## Cs2S4SiZn [C2]
DFT (r2SCAN) results
r2SCAN high-frequency relative permittivity: 3.55

## B3S4Se [P21/m]
DFT (r2SCAN) results
r2SCAN high-frequency relative permittivity: 4.61

## BrCa2Cl3 [P42nm]
DFT (r2SCAN) results
r2SCAN high-frequency relative permittivity: 3.03

## BiNbO6Si [P312]
DFT (r2SCAN) results
r2SCAN high-frequency relative permittivity: 5.16

## LiTl2AlF6 [Fm-3m]
DFT (r2SCAN) results
r2SCAN high-frequency relative permittivity: 3.00

## K6BiH2I [Fm-3m]
DFT (r2SCAN) results
r2SCAN high-frequency relative permittivity: 4.45

## KLiTe [P4/nmm]
DFT (r2SCAN) results
r2SCAN high-frequency relative permittivity: 4.10

## LuNbO6Th [Imm2]
DFT (r2SCAN) results
r2SCAN high-frequency relative permittivity: 5.61

## AgFPbS [P4bm]
DFT (r2SCAN) results
r2SCAN high-frequency relative permittivity: 7.47

## F10Pb3Zr [Cmcm]
DFT (r2SCAN) results
r2SCAN high-frequency relative permittivity: 3.14

## anhydrite III (CaO4S) [P6222]
DFT (r2SCAN) results
r2SCAN high-frequency relative permittivity: 2.34
experiment: CaO4S (anhydrite, Cmcm): electronic permittivity 2.5 (polycrystal, optical frequencies)

## beta-BiKS2
DFT (r2SCAN) results
r2SCAN high-frequency relative permittivity: 6.93

## RbYO2 [R-3m]
DFT (r2SCAN) results
r2SCAN high-frequency relative permittivity: 3.44

## LuNaO2 [R-3m]
DFT (r2SCAN) results
r2SCAN high-frequency relative permittivity: 3.42

## F4IRb [I4/mcm]
DFT (r2SCAN) results
r2SCAN high-frequency relative permittivity: 2.30

## AgFRaSe [Cmme]
DFT (r2SCAN) results
r2SCAN high-frequency relative permittivity: 4.63